Calculated properties

- W-Ta-Ru-Ni compound WTaRuNi (space group Pmmm, No. 47): DFT-PBEsol average DOS within approximately ±0.2 eV of the Fermi level 0.703 states/eV per atom, mean Fermi speed 4.985 10⁵ m/s, modulus of rigidity (Hill average) 105.0 GPa, VRH Young's modulus 279.7 GPa, unscreened plasma energy averaged over polarisation directions 6.493 eV, orientation-averaged ρλ product 7.081 10⁻¹⁶ Ω m²